ScMo [P4/nmm] was studied in r2SCAN+rVV10, where its magnetic moment equals 0.0 μB/atom. Within HSE06 with spin-orbit coupling where it matters, averaged at 300 K, over all directions, chalcopyrite ZnSnP2 [I-42d] is found to have a mean hole mass in HSE06 of 0.48 mₑ. MgHgSn2P4 [I-4] was studied in HSE06 hybrid DFT, where its calculated band gap equals 1.4 eV. Within r2SCAN+rVV10, Pb15FeS48 [Cm] (remark: the magnetic order is undecided) is found to have a largest atomic moment of 3.36 μB, a magnetisation of 0.03 T and a lead of parallel spins over the best other order of -1 meV per magnetic atom.